Ag2Ta2P3Cl3 in Amm2 by MACE-MPA-0 (machine-learned potential) → lowest optical phonon at the zone centre (negative if imaginary) 46.43 cm⁻¹